First-principles data

C10H10Br2Cl4CuN2 in C2/c | HSE | largest absolute integrated magnetization in any Cu atomic sphere 0.67 μ_B
RhGeRuO$_6$ in P4$_2$nm | HSE | largest absolute integrated magnetization in any Ru atomic sphere 1.08 μ_B | largest absolute integrated magnetization in any Rh atomic sphere 0.48 μ_B
Tl$_2$CdVF$_6$ in Fm$\bar{3}$m | HSE | largest absolute integrated magnetization in any V atomic sphere 2.28 μ_B
Na$_3$Mg$_2$CoO$_6$ in C2/m | HSE | largest absolute integrated magnetization in any Co atomic sphere 2.00 μ_B